Calculated properties

According to PBEsol+DMFT, Ba2CaCu2Tl2O8 (I4/mmm) (+1.6% uniaxial strain along [100]) has a computed band gap Eg of 0.00 eV.
According to r²SCAN+rVV10, NiTe2O6F2 (No. 147) has a computed band gap Eg of 0.98 eV.
According to DFT (r2SCAN), PbTi3O7 (P21/m) (-3% uniaxial strain along [100]) has an atomic volume of 12.0 Å³/atom.
According to DD-r²SCANH, Cs2SCl2Br4 (No. 139) has a computed direct gap Eg,dir of 3.881 eV.
According to MACE-MPA-0 (machine-learned potential), U2N2S (No. 164) has an atomic volume of 16.3 Å³/atom.
According to DFT (PBEsol), Cu2SiS4 (No. 121) has a formation enthalpy of -0.37 eV atom⁻¹.
At the DFT (PBEsol) level, MgPd6Ga (No. 123) (remark: without LO-TO splitting) shows a top zone-centre optical mode of 266 cm-1.
At the rSCAN level, Ru2Ir3Co (No. 38) shows a net spin moment of 0.34 μB/atom.